* orthorhombic AlZr5 [Cmmm]: SCAN electronic density of states near the Fermi level (within about 0.2 eV) 1.056 states/eV per atom